Calculated properties

Crystal; System; Method; Remark; Result
amorphous HfO₂ film surface with an areal OH density of 6.7/nm²; butylsilane adsorbed, 1.19 nm² cell; rev-vdW-DF2//r2SCAN+rVV10; "not checked against measurements; one patch of a glass that a learned potential made"; energy change on adsorption of the intact molecule (negative if bound) -0.70 eV
TiN(111) covered by a complete O layer continuing the N sublattice, with H on one third of the O atoms; bis(acetylacetonato)dioxomolybdenum adsorbed, 1.62 nm² cell; transition-state theory on optB88-vdW//r2SCAN+rVV10; "not checked against measurements; includes a rearrangement of the surface"; "Arrhenius activation energy for molecular desorption (250 °C) 1.74 eV; log10 k_des (k_des in s⁻¹) for desorption of the intact molecule at 150 °C -0.1; log10 k_des (k_des in s⁻¹) for desorption of the intact molecule at 250 °C 3.8; log10 k_des (k_des in s⁻¹) for desorption of the intact molecule at 350 °C 6.5; log10 k_des (k_des in s⁻¹) for desorption of the intact molecule at 450 °C 8.4"
methylated a-SiO₂ (SiOCH model) with 2.8 Si-CH₃ and 1.4 OH per nm²; "reaction O-H* + NiCp2 → O-Ni(C5H5)* + CpH (NiCp2 = bis(cyclopentadienyl)nickel) at a full inhibitor layer of (dimethylamino)trimethylsilane (bound by SiMe3(NMe2) + H* → SiC3H9* + C2H7N; 0.7 per nm²), 1.45 nm² cell, gas at 10 Pa"; transition-state theory on r2SCAN+rVV10; "not checked against measurements; one patch of a glass that a learned potential made; the slab may have a lower form; with estimated vibrations"; "log10 k_des (k_des in s⁻¹) for the gaseous product at 250 °C 11.2; log10 of the reactive sticking probability at 250 °C -13.8"
bare Ru(0001); "reaction [C5H9O2]* + HfCl4 → Cl* + [C5H9O2]HfCl3* at a full inhibitor layer of pivalic acid (bound by tBuCOOH → C5H9O2* + ½ H2; 3.8 per nm²), 1.57 nm² cell, gas at 10 Pa"; transition-state theory on optB88-vdW//r2SCAN+rVV10; "not checked against measurements; from a constrained structure, not a true saddle; the top may be a constrained point on the way into the layer; with estimated vibrations"; log10 of the surface reaction rate constant relative to the adsorbed state, k in s⁻¹, T = 250 °C 1.5